Q: What does a learned potential, harmonic, on a structure that the potential relaxed and DFT didn't give for hexagonal NaAg3Bi2O6 [P6322]?
A: The wavenumber of the lowest-lying q = 0 optical phonon computed with an ML potential (negative for an unstable mode) is -27 1/cm, the highest zone-centre mode wavenumber from an ML force field neglecting LO/TO splitting is 650 1/cm, the MLIP-predicted frequency of the softest cell-doubling mode (negative for an unstable mode) is -26 1/cm, the most negative phonon frequency (MLIP, 0 if no imaginary modes) is -27 1/cm and the MLIP maximum phonon frequency is 650 1/cm.

Task: estimate the r2SCAN result for TiMn2 [R-3m].
Answer: maximum local magnetic moment 2.59 μB, Js 0.51 T and Fermi-level spin polarization magnitude 9 %